Simulation summary

Formula & Case & Method & Spin moment inside the atomic spheres of the germanium at 130.33 fs [μ_B] & Spin moment inside the atomic spheres of the germanium at 170.08 fs [μ_B] \\
\hline
bare Si0.5Ge0.5(100), with buckled dimers (p(2×2)) & recoil ejection of Ge from the surface, kick along the outward normal to the Ge atom, which has 1 Ge-Ge and 2 Ge-Si bonds to the surface and lies 0.01 Å below the highest atom, 1.22 nm² cell at 0 K, one trajectory after a recoil of 7.778 eV & r2SCAN molecular dynamics & 0.66 & 0.71 \\